Q: What does HSE06 give for an interstitial hydrogen atom in orthorhombic GeSe?
A: The transition level above valence band (+1/-1) is 0.95 eV and the transition level below conduction band (+1/-1) is 0.41 eV.

Q: What does r²SCAN with HSE06 band edges give for S vacancy in Ag2Al2TeS3 (C2) (site 4c at 0.25 0.29 0.7)?
A: The transition level above valence band (+2/0) is 0.82 eV, the transition level below conduction band (+2/0) is 1.78 eV, the transition level above valence band (0/-1) is 2.29 eV and the transition level below conduction band (0/-1) is 0.30 eV.